compound & system & functional & remark & result \\
\hline
near-interface oxygen vacancy in a-HfO$_{2}$/a-InGaZn$_{4}$O$_{7}$ & site with 1 Hf, 1 In and 2 Zn neighbors in amorphous InGaZn$_{4}$O$_{7}$, 0.9 Å away from interface 2 & HSE06 & one site in one model; the glass itself may hold the carrier; a nearby site is lower; a lower state of another sort isn't counted; not converged with the cell's size; a lower structure may be missing; this method missed its lab check; includes rebonding & vertical CTL (+2 → +1) referenced to the VBM of a-InGaZn$_{4}$O$_{7}$ 3.08 eV; Franck-Condon shift in the final state of the +2 → +1 charge transition 1.58 eV; vertical CTL (+1 → +2) referenced to the VBM of a-InGaZn$_{4}$O$_{7}$ 0.56 eV; Franck-Condon shift in the final state of the +1 → +2 charge transition 0.95 eV; ΔQ between the relaxed geometries of charge states +2 and +1 15.5 amu^½ Å \\
Zn_Al near the a-Al$_{2}$O$_{3}$/a-InGaZn$_{4}$O$_{7}$ interface & 5.2 Å deep in the a-Al$_{2}$O$_{3}$ layer measured from interface 1, bonded to 4 O & HSE06 & one site in one model; a metastable level; the glass itself may hold the carrier; this method missed its lab check; includes rebonding & vertical CTL (0 → -1) referenced to the VBM of a-InGaZn$_{4}$O$_{7}$ 2.63 eV; Franck-Condon shift in the final state of the 0 → -1 charge transition 1.74 eV; vertical CTL (-1 → 0) referenced to the VBM of a-InGaZn$_{4}$O$_{7}$ -0.10 eV; Franck-Condon shift in the final state of the -1 → 0 charge transition 0.98 eV; ΔQ between the relaxed geometries of charge states 0 and -1 6.1 amu^½ Å \\